{"formula": "aqueous Ge–Ge hydrolysis of the germanium model cluster GeH(GeH₃)(OH)–GeH₃", "case": "in pure water, 3 extra waters treated explicitly, direct reaction without adduct formation, not the most favorable pathway found", "xc": "PBE0-D3(BJ)/SMD//B3LYP-D4", "remark": "this method missed its lab check; the vibrations don't confirm a saddle; ωB97M-V's barriers for Ge and SiGe are far above those from measured etch rates", "activation free energy at 25 °C (largest rise from the reactants or any earlier minimum) [kJ mol⁻¹]": 140.7}
{"formula": "clean NiAl(110)", "case": "surface Al atom (bonded to 6 Ni and 2 Al, and to F and N of the adsorbate; 0.3 Å above the adsorbate-free surface's top heavy atom) beside reacted NF3 (split into N (on Al and Ni) and 3 × F (on Al)), at a coverage of 1.08/nm²", "xc": "RPBE ΔSCF on r2SCAN+rVV10 geometries", "remark": "its lab check passed, but had no case like this; other products may be lower", "ΔBE(Al 2p3/2) vs. the substrate peak [eV]": 0.68}
{"formula": "InGaZnO₄ (amorphous, quench rate = 270 K/ps)", "case": "O atom (bonded to 1 In, 1 Ga and 1 Zn; 2.88 Å from the defect) at interstitial H (charge -1; as H on metal; nearest metals Ga at 1.6 Å, Ga at 2.0 Å, In at 2.6 Å, Zn at 3.5 Å and Zn at 3.5 Å)", "xc": "LAK on r2SCAN geometries", "remark": "such values missed their lab check; a learned potential made the glass; usually not the lowest form at this charge", "¹⁷O NMR quadrupolar coupling parameter C_Q [MHz]": -5.40}
{"formula": "the Si vacancy on Si-terminated C49 ZrSi2(021)", "case": "ideal cut", "xc": "PBEsol + transition-state theory with r2SCAN vibrations", "remark": "the same calculation in r2SCAN missed its lab check on pure metals' adatoms; another, rearranged cut of this plane is lower; this ideal face wouldn't be stable in equilibrium", "log10 D_defect (cm²/s) at 300 °C, ∥ [100]": -10.5, "decimal logarithm of the thickness-weighted surface mass diffusivity δD in cm³/s at 100 °C, [100] direction, in the stoichiometric crystal": -29.8, "decimal logarithm of the thickness-weighted surface mass diffusivity δD in cm³/s at 300 °C, [100] direction, in the stoichiometric crystal": -22.9, "decimal logarithm of the thickness-weighted surface mass diffusivity δD in cm³/s at 400 °C, [100] direction, in the stoichiometric crystal": -20.9}